Calculated properties

With transition-state theory on rev-vdW-DF2//r2SCAN+rVV10, we obtain for the reaction [C6H5N]H* + Mo(NtBu)2(NMe2)2 → [C6H5N]Mo(NtBu)2(NMe2)* + HNMe2 (Mo(NtBu)2(NMe2)2 = bis(tert-butylimido)bis(dimethylamido)molybdenum) at a full inhibitor layer of aniline (bound by aniline → C6H6N* + ½ H2; 2.7 per nm²) on pristine W(110) (1.48 nm² cell, gas at 10 Pa) (remark: not checked against measurements; from a constrained structure, not a true saddle; with estimated vibrations) a Arrhenius activation energy of the reaction from the adsorbed state (250 °C) of 1.21 eV, a log10 of the rate constant of the reaction from the adsorbed state in s⁻¹ (250 °C) of -2.3, a log10 of the reverse rate constant in s⁻¹ (250 °C) of -0.5 and a log10 of the reaction probability per collision (250 °C) of -14.4.
Calculations on the reaction Si-H* + RuCp2 → Si-Ru(C5H5)* + CpH (RuCp2 = bis(cyclopentadienyl)ruthenium) on α-cristobalite SiO2(101) with 4.9 Si-H per nm² (1.63 nm² cell, gas at 10 Pa) with transition-state theory on r2SCAN+rVV10 (remark: this method missed its lab check on sticking probabilities) yield a Arrhenius activation energy of the reaction from the adsorbed state (250 °C) of 2.38 eV, a log10 of the prefactor of the reaction from the adsorbed state in s⁻¹ (250 °C) of 13.5, a log10 of the rate constant of the reaction from the adsorbed state in s⁻¹ (250 °C) of -9.4, a log10 of the reverse rate constant in s⁻¹ (250 °C) of 11.4 and a log10 of the reaction probability per collision (250 °C) of -22.9.
With transition-state theory on rev-vdW-DF2//r2SCAN+rVV10, we obtain for the reaction NiCp2 → C10H9Ni* + H* (by C-H scission; NiCp2 = bis(cyclopentadienyl)nickel) at a full inhibitor layer of aniline (bound by aniline → C6H6N* + ½ H2; 5.4 per nm²), less one molecule per cell, on bare Cu(111) (1.48 nm² cell, gas at 10 Pa) (remark: not checked against measurements; with estimated vibrations) a Arrhenius activation energy of the reaction from the adsorbed state (250 °C) of 2.99 eV, a log10 of the rate constant of the reaction from the adsorbed state in s⁻¹ (250 °C) of -15.6, a log10 of the reverse rate constant in s⁻¹ (250 °C) of 7.8 and a log10 of the reaction probability per collision (250 °C) of -28.4.
With transition-state theory on optB88-vdW//r2SCAN+rVV10, we obtain for the reaction [C4H3S]* + Mo(CO)6 → [C4H3S]Mo(CO)5* + CO at a full inhibitor layer of thiophene (bound by thiophene → C4H3S* + ½ H2; 3.9 per nm²), less one molecule per cell, on bare TiN(100) surface (1.78 nm² cell, gas at 10 Pa) (remark: not checked against measurements; from a constrained structure, not a true saddle; with estimated vibrations) a Arrhenius activation energy of the reaction from the adsorbed state (250 °C) of 1.90 eV, a log10 of the rate constant of the reaction from the adsorbed state in s⁻¹ (250 °C) of -5.2 and a log10 of the reaction probability per collision (250 °C) of -13.1.
With transition-state theory on rev-vdW-DF2//r2SCAN+rVV10, we obtain for the reaction Mo(PhEt)* + H2 → Mo(H2)* + PhEt (with the co-reactant's H-H bond parted) on AlN(0001), with NH2 on three in four of the top Al atoms and NH3 on the rest, carrying the product of Mo(PhEt)2 → Mo(PhEt)* + PhEt (1.00 nm² cell, gas at 10 Pa) (remark: not checked against measurements; a lower path may exist; from a constrained structure, not a true saddle; its electronic state is in doubt; the polar slab has an unscreened field; the precursor's own reaction is doubtful; with estimated vibrations) a Arrhenius activation energy of the reaction from the adsorbed state (250 °C) of 1.38 eV, a log10 of the rate constant of the reaction from the adsorbed state in s⁻¹ (250 °C) of -1.7 and a log10 of the reaction probability per collision (250 °C) of -16.5.
With transition-state theory on optB88-vdW//r2SCAN+rVV10, we obtain for the reaction Hf(NMe2)4 → C8H23HfN4* + H* (by C-H scission; Hf(NMe2)4 = tetrakis(dimethylamido)hafnium) at a full inhibitor layer of ethanol (bound by EtOH → C2H5O* + H*; 5.1 per nm²), less one molecule per cell, on bare TiSi2(001) in the C54 phase (1.57 nm² cell, gas at 10 Pa) (remark: not checked against measurements; a lower path may exist; the inhibitors move aside, over an unknown barrier; the slab has a lower form; with estimated vibrations) a Arrhenius activation energy of the reaction from the adsorbed state (250 °C) of 1.65 eV, a log10 of the rate constant of the reaction from the adsorbed state in s⁻¹ (250 °C) of -7.9 and a log10 of the reaction probability per collision (250 °C) of -19.0.
Calculations on the reaction O-H* + MoCl5 → O-MoCl4* + HCl on aminated monoclinic HfO2(001) surface with 3.8 NH2 and 3.8 OH groups per nm² (all in bridging sites) (1.06 nm² cell, gas at 10 Pa) with transition-state theory on rev-vdW-DF2//r2SCAN+rVV10 (remark: this method missed its lab check on sticking probabilities; the adsorbed molecule has a nearly broken bond; the slab has a lower form; with estimated vibrations) yield a Arrhenius activation energy of the reaction from the adsorbed state (250 °C) of 0.55 eV and a log10 of the rate constant of the reaction from the adsorbed state in s⁻¹ (250 °C) of 8.3.
Calculations on the reaction Hf(NMe2)4 → C8H23HfN4* + H* (by C-H scission; Hf(NMe2)4 = tetrakis(dimethylamido)hafnium) at a full inhibitor layer of 1,3-diisopropylimidazol-2-ylidene (bound by IiPr → C9H15N2* + ½ H2; 1.9 per nm²) on pristine Ru(0001) (1.57 nm² cell, gas at 10 Pa) with transition-state theory on optB88-vdW//r2SCAN+rVV10 (remark: not checked against measurements; with estimated vibrations) yield a Arrhenius activation energy of the reaction from the adsorbed state (250 °C) of 1.36 eV, a log10 of the rate constant of the reaction from the adsorbed state in s⁻¹ (250 °C) of -4.5 and a log10 of the reaction probability per collision (250 °C) of -15.6.
Calculations on the reaction [C4H9O3P]H* + MoCl5 → [C4H9O3P]MoCl4* + HCl at a full inhibitor layer of butylphosphonic acid (bound by BuPO3H2 → PC4H10O3* + ½ H2; 5.4 per nm²), less one molecule per cell, on pristine Co(0001) (1.47 nm² cell, gas at 10 Pa) with transition-state theory on rev-vdW-DF2//r2SCAN+rVV10 (remark: not checked against measurements; an upper limit; each molecule is taken to wait as the bound ion; from a constrained structure, not a true saddle; the adsorbed precursor is ionized, so this holds only at about one per cell; the top may be a constrained point on the way into the layer; with estimated vibrations) yield a Arrhenius activation energy of the reaction from the adsorbed state (400 °C) of 1.63 eV and a log10 of the rate constant of the reaction from the adsorbed state in s⁻¹ (400 °C) of 0.3.
Calculations on the reaction O-H* + Hf(NMe2)4 → O-Hf(NMe2)3* + HNMe2 (Hf(NMe2)4 = tetrakis(dimethylamido)hafnium) on hydroxyl-covered hexagonal La2O3(0001) (OH coverage 10.0 nm⁻²) (1.20 nm² cell, gas at 10 Pa) with transition-state theory on rev-vdW-DF2//r2SCAN+rVV10 (remark: this method missed its lab check on sticking probabilities; a lower path may exist; includes a rearrangement of the surface; other bonds change too; the slab has a lower form; the surface has many forms, and lower ones may exist) yield a Arrhenius activation energy of the reaction from the adsorbed state (250 °C) of 0.05 eV and a log10 of the rate constant of the reaction from the adsorbed state in s⁻¹ (250 °C) of 12.4.
With transition-state theory on optB88-vdW//r2SCAN+rVV10, we obtain for the reaction Ge-H* + HfCp(NMe2)3 → Ge-Hf(C5H5)(NMe2)2* + HNMe2 (HfCp(NMe2)3 = (cyclopentadienyl)tris(dimethylamido)hafnium) on Si0.5Ge0.5(100)-(2×1):H (1 H per dimer atom) (1.22 nm² cell, gas at 10 Pa) (remark: r2SCAN+rVV10 missed its lab check on sticking probabilities; one random arrangement of the alloy) a Arrhenius activation energy of the reaction from the adsorbed state (250 °C) of 0.28 eV, a log10 of the rate constant of the reaction from the adsorbed state in s⁻¹ (250 °C) of 9.9, a log10 of the reverse rate constant in s⁻¹ (250 °C) of 11.3 and a log10 of the reaction probability per collision (250 °C) of -1.7.
With transition-state theory on rev-vdW-DF2//r2SCAN+rVV10, we obtain for the reaction Ru(C6H6)* + H2 → RuH(C6H6·H)* on hydroxylated monoclinic ZrO2(-111), with 4.5 bridging OH per nm², carrying the product of Ru(C6H6)(chd) → Ru(C6H6)* + chd (1.33 nm² cell, gas at 10 Pa) (remark: not checked against measurements; a lower path may exist; with estimated vibrations) a Arrhenius activation energy of the reaction from the adsorbed state (250 °C) of 0.47 eV, a log10 of the rate constant of the reaction from the adsorbed state in s⁻¹ (250 °C) of 7.4 and a log10 of the forward rate per site in s⁻¹, ignoring the reverse reaction (250 °C) of -1.1.
With transition-state theory on optB88-vdW//r2SCAN+rVV10, we obtain for the reaction O-H* + HfCl4 → O-HfCl3* + HCl at a full inhibitor layer of bis(dimethylamino)dimethylsilane (bound by SiMe2(NMe2)2 + H* → SiC4H12N* + C2H7N; 1.4 per nm²), less one molecule per cell, on native copper oxide modeled as Cu2O(100) with 5.6 bridging OH nm⁻² (1.43 nm² cell, gas at 10 Pa) (remark: not checked against measurements; from a constrained structure, not a true saddle; the true top may be higher; with estimated vibrations) a Arrhenius activation energy of the reaction from the adsorbed state (250 °C) of 0.64 eV, a log10 of the rate constant of the reaction from the adsorbed state in s⁻¹ (250 °C) of 7.0 and a log10 of the reaction probability per collision (250 °C) of 0.0.
Calculations on the reaction [C4H9S]* + Hf(NMe2)4 → NMe2* + [C4H9S]Hf(NMe2)3 (Hf(NMe2)4 = tetrakis(dimethylamido)hafnium) at a full inhibitor layer of butanethiol (bound by BuSH → C4H9S* + ½ H2; 6.5 per nm²) on bare NiAl(110) surface (0.92 nm² cell, gas at 10 Pa) with transition-state theory on optB88-vdW//r2SCAN+rVV10 (remark: not checked against measurements; a higher saddle may lie on the way; a surface atom is drawn up, over an unknown barrier; an inhibitor lifts off the surface, over an unknown barrier; crowded by its periodic images; from a constrained structure, not a true saddle; includes a rearrangement of the surface; the products lie above the transition state; the top may be a constrained point on the way into the layer; with estimated vibrations) yield a Arrhenius activation energy of the reaction from the adsorbed state (250 °C) of 1.73 eV and a log10 of the rate constant of the reaction from the adsorbed state in s⁻¹ (250 °C) of -8.2.
With transition-state theory on optB88-vdW//r2SCAN+rVV10, we obtain for the reaction Ru(dmbd)(CO)3 → C9H9O3Ru* + H* (by C-H scission; Ru(dmbd)(CO)3 = tricarbonyl(2,3-dimethylbutadiene)ruthenium) on W-terminated WC(0001), bare (0.88 nm² cell, gas at 10 Pa) (remark: r2SCAN+rVV10 missed its lab check on sticking probabilities; a lower path may exist; crowded by its periodic images; with estimated vibrations) a Arrhenius activation energy of the reaction from the adsorbed state (250 °C) of 0.73 eV, a log10 of the rate constant of the reaction from the adsorbed state in s⁻¹ (250 °C) of 6.2, a log10 of the reverse rate constant in s⁻¹ (250 °C) of -2.3 and a log10 of the reaction probability per collision (250 °C) of 0.0.
Calculations on the reaction Ru(EtCp)2 → C14H17Ru* + H* (by C-H scission, and then H2O leaves to the gas; Ru(EtCp)2 = bis(ethylcyclopentadienyl)ruthenium) at a full inhibitor layer of (dimethylamino)trimethylsilane (bound by SiMe3(NMe2) + H* → SiC3H9* + C2H7N; 2.7 per nm²) on amorphous MoO3 with 4.1 OH per nm² (a model of molybdenum's native oxide) (1.46 nm² cell, gas at 10 Pa) with transition-state theory on r2SCAN+rVV10 (remark: not checked against measurements; from a constrained structure, not a true saddle; one patch of a glass that a learned potential made; with estimated vibrations) yield a Arrhenius activation energy of the reaction from the adsorbed state (250 °C) of 1.67 eV, a log10 of the prefactor of the reaction from the adsorbed state in s⁻¹ (250 °C) of 13.6 and a log10 of the rate constant of the reaction from the adsorbed state in s⁻¹ (250 °C) of -2.5.
Calculations on the reaction Ru(EtCp)2 → C14H17Ru* + H* (by C-H scission, on the surface's metal atoms; Ru(EtCp)2 = bis(ethylcyclopentadienyl)ruthenium) at a full inhibitor layer of (dimethylamino)trimethylsilane (bound by SiMe3(NMe2) → SiC5H14N* + ½ H2; 2.0 per nm²), less one molecule per cell, on bare (001) surface of tetragonal β-Mo2N-type W2N (1.46 nm² cell, gas at 10 Pa) with transition-state theory on r2SCAN+rVV10 (remark: not checked against measurements; an unconfirmed saddle; its electronic state is in doubt; the slab has a lower form; with estimated vibrations) yield a Arrhenius activation energy of the reaction from the adsorbed state (250 °C) of 0.53 eV, a log10 of the prefactor of the reaction from the adsorbed state in s⁻¹ (250 °C) of 13.1, a log10 of the rate constant of the reaction from the adsorbed state in s⁻¹ (250 °C) of 8.0, a log10 of the reverse rate constant in s⁻¹ (250 °C) of -0.1 and a log10 of the reaction probability per collision (250 °C) of 0.0.
Calculations on the reaction C8H18O3P* + H2O → OctPO3H2 + OH* at a full inhibitor layer of octylphosphonic acid (bound by OctPO3H2 + NH2* → PC8H18O3* + NH3; 4.3 per nm²) on a-Si3N4 with 4.3 NH2/nm² and 4.3 NH/nm² (1.16 nm² cell, gas at 10 Pa) with transition-state theory on rev-vdW-DF2//r2SCAN+rVV10 (remark: r2SCAN+rVV10 missed its lab check on layers' densities and losses; its edge-sharing tetrahedra may be unusually reactive; one patch of a glass that a learned potential made; the slab has a lower form) yield a Arrhenius activation energy of the reaction from the adsorbed state (250 °C) of 0.95 eV, a log10 of the rate constant of the reaction from the adsorbed state in s⁻¹ (250 °C) of 4.1, a log10 of the reverse rate constant in s⁻¹ (250 °C) of 4.5, a Arrhenius activation energy of desorption of the gaseous product (250 °C) of 1.73 eV, a log10 of the rate constant of desorption of the gaseous product in s⁻¹ (250 °C) of 5.2 and a log10 of the reaction probability per collision (250 °C) of -12.9.
Calculations on the reaction HfCl4 → HfCl3* + Cl* at a full inhibitor layer of 3-hexyne (bound by hexyne → C6H9* + ½ H2; 3.2 per nm²) on bare TaN(100), cubic phase, distorted (1.54 nm² cell, gas at 10 Pa) with transition-state theory on rev-vdW-DF2//r2SCAN+rVV10 (remark: not checked against measurements; from a constrained structure, not a true saddle; its electronic state is in doubt; the ideal slab's distortion is peculiar to this cell; the inhibitors move aside, over an unknown barrier; with estimated vibrations) yield a Arrhenius activation energy of the reaction from the adsorbed state (250 °C) of 1.71 eV, a log10 of the rate constant of the reaction from the adsorbed state in s⁻¹ (250 °C) of -4.9, a log10 of the reverse rate constant in s⁻¹ (250 °C) of 7.9 and a log10 of the forward rate per site in s⁻¹, ignoring the reverse reaction (250 °C) of -14.3.
With transition-state theory on rev-vdW-DF2//r2SCAN+rVV10, we obtain for the reaction O-H* + RuCpEt(CO)2 → O-RuEt(CO)2* + CpH (RuCpEt(CO)2 = dicarbonyl(cyclopentadienyl)(ethyl)ruthenium) on wurtzite CoO(0001) with 5.7 bridging OH per nm² (a model of cobalt's native oxide) (1.40 nm² cell, gas at 10 Pa) (remark: this method missed its lab check on sticking probabilities; this method nearly closes the oxide's gap) a Arrhenius activation energy of the reaction from the adsorbed state (250 °C) of 0.98 eV, a log10 of the rate constant of the reaction from the adsorbed state in s⁻¹ (250 °C) of 2.5, a log10 of the reverse rate constant in s⁻¹ (250 °C) of 7.0 and a log10 of the reaction probability per collision (250 °C) of -11.1.
Calculations on the reaction O-H* + InCp → O-In* + CpH (InCp = (cyclopentadienyl)indium) at a full inhibitor layer of (dimethylamino)trimethylsilane (bound by SiMe3(NMe2) + H* → SiC3H9* + C2H7N; 2.7 per nm²) on amorphous Al2O3 with 7.2 OH/nm² (1.11 nm² cell, gas at 10 Pa) with transition-state theory on r2SCAN+rVV10 (remark: not checked against measurements; one patch of a glass that a learned potential made; the slab has a lower form; with estimated vibrations) yield a Arrhenius activation energy of the reaction from the adsorbed state (250 °C) of 0.83 eV, a log10 of the prefactor of the reaction from the adsorbed state in s⁻¹ (250 °C) of 12.5, a log10 of the rate constant of the reaction from the adsorbed state in s⁻¹ (250 °C) of 4.5, a log10 of the reverse rate constant in s⁻¹ (250 °C) of 3.5 and a log10 of the reaction probability per collision (250 °C) of -7.0.
With transition-state theory on optB88-vdW//r2SCAN+rVV10, we obtain for the reaction Si-H* + Ru(tmm)(CO)3 → Si-Ru(CO)3(tmm·H)* (Ru(tmm)(CO)3 = tricarbonyl(trimethylenemethane)ruthenium) at a full inhibitor layer of butanethiol (bound by BuSH + NH2* → C4H9S* + NH3; 3.4 per nm²), less one molecule per cell, on Si(100)-(2×1) surface with one NH2 and one H per dimer and all NH2 groups aligned on one side of the row (1.18 nm² cell, gas at 10 Pa) (remark: not checked against measurements; its electronic state is in doubt; with estimated vibrations) a Arrhenius activation energy of the reaction from the adsorbed state (250 °C) of 1.62 eV, a log10 of the rate constant of the reaction from the adsorbed state in s⁻¹ (250 °C) of -3.2, a log10 of the reverse rate constant in s⁻¹ (250 °C) of 1.9 and a log10 of the forward rate per site in s⁻¹, ignoring the reverse reaction (250 °C) of -9.8.
Calculations on the reaction Hf(NMe2)4 → C8H23HfN4* + H* (by C-H scission; Hf(NMe2)4 = tetrakis(dimethylamido)hafnium) at a full inhibitor layer of (dimethylamino)trimethylsilane (bound by SiMe3(NMe2) → SiC5H14N* + ½ H2; 1.9 per nm²), less one molecule per cell, on pristine Ir(111) (1.59 nm² cell, gas at 10 Pa) with transition-state theory on optB88-vdW//r2SCAN+rVV10 (remark: not checked against measurements; with estimated vibrations) yield a Arrhenius activation energy of the reaction from the adsorbed state (250 °C) of 0.91 eV, a log10 of the rate constant of the reaction from the adsorbed state in s⁻¹ (250 °C) of 4.3, a log10 of the reverse rate constant in s⁻¹ (250 °C) of 7.4 and a log10 of the reaction probability per collision (250 °C) of 0.0.
With transition-state theory on rev-vdW-DF2//r2SCAN+rVV10, we obtain for the reaction Ru(chd)(CO)3 → RuC9H8O3* (in which its C bonds to the surface's O; Ru(chd)(CO)3 = tricarbonyl(1,3-cyclohexadiene)ruthenium) on native-oxide model for ruthenium consisting of a disordered RuO2 layer on Ru(0001) with 3.8 OH per square nanometre (1.57 nm² cell, gas at 10 Pa) (remark: this method missed its lab check on sticking probabilities; a lower, reacted state exists; its electronic state is in doubt; one patch of a glass that a learned potential made) a Arrhenius activation energy of the reaction from the adsorbed state (250 °C) of 0.32 eV, a log10 of the rate constant of the reaction from the adsorbed state in s⁻¹ (250 °C) of 8.6, a log10 of the reverse rate constant in s⁻¹ (250 °C) of 7.2 and a log10 of the forward rate per site in s⁻¹, ignoring the reverse reaction (250 °C) of 1.6.